| compound | space group | system | functional | isotropic ¹³C hyperfine coupling constant [MHz] | axial component b of the carbon-13 hyperfine tensor (A∥ = a + 2b) [MHz] | atomic spin population (Voronoi partitioning) [electrons] |
|---|---|---|---|---|---|---|
| C | Fd-3m | W on C's site, charge +1, spin 1/2, about D2d symmetry, nucleus: C with 3 C at 1.50 to 1.52 Å and 1 W at 1.86 Å, 1.86 Å from the atom with the most spin, mean of 4 alike | DD-PBE0 on HSE06 geometries | -13.7 | -0.74 | 0.021 |